Calculated properties

Calculations on MgIn₂AlSb₃Te (P1, no. 1) with r²SCAN+rVV10 yield a density of 4.86 g/cm³ and a cohesive energy of 3.05 eV/atom.
With r2SCAN, we obtain for the potassium actinium oxide KAcO₂ (R-3m, no. 166) a density of 6.14 g/cm³, an energy above competing phases of -88 meV/atom and a cohesive energy of 5.29 eV/atom.
Calculations on the Pt-Pb-Sn compound Pt₆PbSn (Fm-3m, no. 225) with r2SCAN yield a density of 18.57 g/cm³, a cohesive energy of 5.27 eV/atom and a states at Fermi level of 0.30 per eV per atom.
Calculations on cubic perovskite KPaO₃ with r2SCAN yield a density of 6.39 g/cm³, an energy above competing phases of -63 meV/atom and a cohesive energy of 6.52 eV/atom.